Calculated properties

β-Si3N4(0001) with 6.0 NH2 and 6.0 NH per nm², reaction N-ZrCl2(NH2)* + NH3 → N-ZrCl(NH2)2* + HCl (co-reactant's ligand exchange; following N-H* + ZrCl4 → N-ZrCl3* + HCl and then N-ZrCl3* + NH3 → N-ZrCl2(NH2)* + HCl; the grafted Zr is bonded to one N and three NH2 of the surface), 1.50 nm² cell; transition-state theory on r2SCAN+rVV10 (remark: this method missed its lab check on barriers; the products lie above the transition state); log10 of the barrier-crossing rate in s⁻¹ per vacant site from the gas phase at 100 °C and 1 Torr -4.0; log10 of the barrier-crossing rate in s⁻¹ per vacant site from the gas phase at 200 °C and 1 Torr -2.8; log10 of the barrier-crossing rate in s⁻¹ per vacant site from the gas phase at 300 °C and 1 Torr -2.0; log10 of the barrier-crossing rate in s⁻¹ per vacant site from the gas phase at 400 °C and 1 Torr -1.5; decadic logarithm of the unimolecular rate constant (s⁻¹) for reaction of the adsorbed complex at 100 °C -0.8; decadic logarithm of the unimolecular rate constant (s⁻¹) for reaction of the adsorbed complex at 200 °C 1.7
Tm-doped polar orthorhombic HfO2 (Pca2₁) with Tm on 12.5% of cation sites and charge-compensating vacancies on 3.12% of O sites, zero stress, single Hf28Tm4O62 SQS, homogeneous polarization switching via the tetragonal phase; r2SCAN+rVV10 (remark: not checked against measurements); polarization reversal barrier 39.3 meV per formula unit; energy of the switched state relative to the initial state, with the dopant sites unchanged 33.6 meV per formula unit; Ps along c (ΔP/2) 38.6 μC/cm²
a-In-Zn-O (cation ratio In:Zn = 1:3), Zn atom (bonded to 4 O; 3.27 Å from the defect) at an O vacancy (charge +2; the missing O was bonded to 4 Zn; nearest metals Zn at 1.8 Å, Zn at 1.9 Å, Zn at 2.0 Å, Zn at 2.1 Å and Zn at 3.0 Å); HSE06 on r2SCAN geometries (remark: such values missed their lab check; a learned potential made the glass; the sign means little, as η is near 1); QCC C_Q for Zn-67 -9.0 MHz
α-AlF3(11-20) surface, ligand transfer F* + AlCl(CH3)2 → Cl* + AlF(CH3)2, which hands Cl to a top Al atom (originally bonded to 5 F), 1.39 nm² supercell; rev-vdW-DF2//r2SCAN+rVV10 (remark: r2SCAN+rVV10 missed its lab check on barriers; a higher saddle may lie on the way; a lower path may exist; a more strongly bound state lies off this path); effective barrier including desorption, defined as the largest rise from any state to a later state 1.78 eV